First-principles data

According to DFT (LDA), orthorhombic Pd4CaSrP4 (space group Cmmm, No. 65) has an electronic density of states near the Fermi level (within about 0.4 eV) of 0.372 states/eV per atom and an enthalpy of mixing ΔH_mix from the I4/mmm end members SrPd2P2 and CaPd2P2 of 3.360 meV/atom.
At the DFT-HSE06 level, cubic AlKSi (space group F-43m, No. 216) shows a theoretical band gap Eg of 0.70 eV.